At the PBEsol level, monoclinic MgZn3Se4 (space group Cm) (remark: without LO-TO splitting) shows a top optical phonon of 310 cm⁻¹.

At the PET-OMat-S (machine-learned potential) level, Ag7Ni3 (space group C2/m) (remark: without LO-TO splitting) shows a top optical phonon of 233 cm⁻¹.

At the PET-OMAD-S (machine-learned potential) level, Ca3LaS4 (space group Cmmm) (remark: without LO-TO splitting) shows a top optical phonon of 296 cm⁻¹.

According to MACE-MPA-0 (machine-learned potential), rhombohedral CuNbO3 (space group R-3) (remark: without LO-TO splitting) has a top optical phonon of 674 cm⁻¹.

At the PBEsol level, trigonal InGaAlN3 (space group P3m1) (remark: without LO-TO splitting) shows a top optical phonon of 741 cm⁻¹.

According to PBEsol, MgCdZn2S4 (space group I-42m) (remark: without LO-TO splitting) has a top optical phonon of 371 cm⁻¹.

According to r²SCAN, cubic CsSrH3 (space group Pm-3m) (-1% uniaxial strain along [001]) (remark: without LO-TO splitting) has a top optical phonon of 1090 cm⁻¹.

At the SevenNet-0 (machine-learned potential) level, orthorhombic WSn2 (space group Fddd) (remark: without LO-TO splitting) shows a top optical phonon of 193 cm⁻¹.